First-principles data

| Formula | System | Method | Remark | E_mix (reference: Al4Te2SeS and Ga4Te2SeS sheets of the same type) [meV/atom] |
|---|---|---|---|---|
| Ga2Al2Te2SeS | two-dimensional structure | r²SCAN | doubtful: it includes the strain energy of another functional's geometry | -19.58 |